Calculated properties

Crystal	Space group	Method	V/N [Å3/atom]
intermetallic RbK2Ag3Bi2	R-3m	r²SCAN	32.9
intermetallic HfZrCu	I4mm	r²SCAN	18.9
Tl2BiSbS4	Cm	r²SCAN	27.3
strontium chloride (Sr2Cl)	P-3m1	r²SCAN	38.0
NaZrS2	R-3m	r²SCAN	19.8
barium sulfide (Ba2S3)	Ibam	r2SCAN+rVV10	34.5
Ca2GaSi3	P3m1	r2SCAN+rVV10	20.7
intermetallic PrMgPd2	Fm-3m	r²SCAN	20.6